DFT results

At the r2SCAN+rVV10 level, a neutral titanium vacancy (V_Ti) (next to 4 C and 2 N) in Ti5CN4 in I4/mmm (50-atom cell, from the pure elements) shows a formation energy E_f of 5.81 eV.
According to MACE-MPA-0 (machine-learned potential), Hf substituting for Zr in Zr2Ti2VN5 in R-3m (1 in 8) has a substitutional energy of -0.32 eV.
At the PET-OMat-S (machine-learned potential) level, La3YBi4 in Cmmm shows a volume of 35.7 Å³ per atom.
According to GGA-PBEsol, V6Fe7 in R-3m (remark: doubtful) has an incompressibility of 241 GPa.
At the GGA-PBEsol level, HoCd2 in P6/mmm (remark: doubtful) shows a DOS within ~0.2 eV of E_F of 2.494 states/eV per atom, an avg. Fermi velocity v_F of 1.414 10⁵ m/s and a DOS spin polarization near E_F of -75.56 %.
According to r²SCAN, a neutral palladium-on-silver antisite (Pd_Ag) in ZrPd5Ag2 in I4/mmm (32-atom cell) has a DOS within ~0.4 eV of E_F of 0.323 states/eV per atom.
At the r²SCAN level, Pb4Sn3S6Se in Cm shows a unit cell dimension a of 14.05 Å, a unit cell dimension b of 4.198 Å and a unit-cell parameter c of 12.68 Å.
According to GGA-PBEsol, a neutral copper interstitial defect (Cu_i) in CsAgSnCl6 in P312 (27-atom cell) has a net spin magnetic moment per cell of 1 μB and a largest single-site spin moment (m_max) of 0.206 μB.
At the r²SCAN level, the (001) surface of rock-salt AgCl in Fm-3m (16.3 Å film) shows an E_vac − E_CBM of 4.17 eV. As measured, AgCl (Fm-3m) has an electron affinity of 3 eV.
At the r²SCAN level, the (100) surface of V4Pd in Fmmm (6.1 Å film) (remark: doubtful) shows a surface energy γ of 2.21 J/m^2.
At the SCAN level, a tantalum-on-tungsten substitution (Ta_W) in ScWF6 in Fm-3m (1 in 4) (remark: doubtful: it includes the strain energy of another functional's geometry) shows a substitutional energy of -3.49 eV.
According to DFT-LDA, an arsenic-on-indium substitution (As_In) in rock-salt indium monotelluride (12.5% As) has a DOS within ~0.4 eV of E_F of 0.441 states/eV per atom.
At the GGA-PBEsol level, a neutral cobalt vacancy (V_Co) in MnFe4Co3 in R-3m (32-atom cell) shows a DOS within ~0.4 eV of E_F of 0.790 states/eV per atom, a DOS spin polarization near E_F of 17.96 %, a net spin magnetic moment per cell of 68.45 μB and a largest single-site spin moment (m_max) of 2.772 μB.
At the HSE level, a chlorine-on-tellurium substitution (Cl_Te) (next to 3 As) in Ge2As2Te5 in P-3m1 (5% Cl) shows a computed E_gap (HOMO-LUMO) of 0.000 eV.
At the r²SCAN level, LaZr2Ir2 in I4/mmm shows a ΔE_f of -0.86 eV per atom.
At the DFT-LDA level, YTi2Co2 in I4/mmm (remark: doubtful: it includes the strain energy of another functional's geometry) shows a ΔE_f of -0.34 eV per atom.
At the GAM level, an oxygen-on-nitrogen substitution (O_N) in Ca3ZnN in Pm-3m (1 in 8) (remark: doubtful: it includes the strain energy of another functional's geometry) shows a substitutional energy of -3.93 eV.
At the SCAN+rVV10 level, a neutral W vacancy (next to 2 Ge and 8 Si) in W3MoGeSi7 in Imm2 (36-atom cell) shows a DOS within ~0.4 eV of E_F of 0.116 states/eV per atom.
At the GGA-PBEsol level, a nickel-on-silicon substitution (Ni_Si) in LaPdGa2Si in C2 (1 in 5) shows a substitutional energy of 0.79 eV.
At the r²SCAN level, LaPt3Au in Imm2 shows a volume of 19.8 Å³ per atom.
At the GAM level, LaCrS3 in Pnma shows a net magnetization of 0.60 μ_B/atom.
At the r²SCAN level, a (101) slab of tetragonal gadolinium niobate (14.2 Å film) shows an E_vac − E_CBM of 1.54 eV.
According to GGA-PBEsol, a neutral platinum-on-zirconium antisite (Pt_Zr) in MgZr2Pt2 in P4/mbm (30-atom cell, from the pure elements) has a formation energy E_f of 1.28 eV.
At the r2SCAN+D3(BJ)-ATM level, a tantalum-on-cadmium substitution (Ta_Cd) in cadmium(II) oxide in Fm-3m (1 in 16) shows a DOS within ~0.4 eV of E_F of 0.087 states/eV per atom.
According to PET-MAD-S 1.6 (machine-learned potential), a neutral rhodium vacancy (V_Rh) (7-fold site) in Sr3Rh7Cu2 in C2/m (36-atom cell, from the pure elements) has a formation energy E_f of 1.38 eV.
According to vdW-DF-C09, CaAg2GeS4 in I222 (remark: doubtful: it includes the strain energy of another functional's geometry) has a ΔE_f of -0.81 eV per atom.
According to rVV10, a bromine-on-tellurium substitution (Br_Te) (next to 1 Mo and 2 Nb) in NbMo3Se6Te2 in P1 (1 in 4) (remark: doubtful: it relaxed to a cell whose proportions differ from the given one's by over 8%) has a DOS within ~0.4 eV of E_F of 0.235 states/eV per atom.
According to r²SCAN, a (11-20) slab of TaFeGe in P6_3mc (6.1 Å film) has a DOS within ~0.2 eV of E_F of 0.568 states/eV per atom, a DOS spin polarization near E_F of -4.44 % and a largest single-site spin moment (m_max) of 2.793 μB.
According to r²SCAN, Mg7BeC16 in Immm (far pair) has a pairwise interaction energy ΔE_int (positive = repulsive) of 1.579 eV.
At the GGA-PBEsol level, a neutral cesium vacancy (V_Cs) in CsLaIn2Br6 in R3 (40-atom cell, from the pure elements) shows a formation energy E_f of 3.32 eV.
According to PBEsol+DMFT, a copper-on-manganese substitution (Cu_Mn) (site 2 of 2) in manganese antimony telluride in P-1 (1 in 4) (remark: not the ground state) has a largest lasting magnetic moment of any d shell in the paramagnetic regime of 4.607 μB and a maximum instantaneous local moment of a d shell of 4.654 μB.
According to HSE, the (10-10) surface of Sc2CoAl3 in P63/mmc (13.6 Å film) has a WF of 3.59 eV.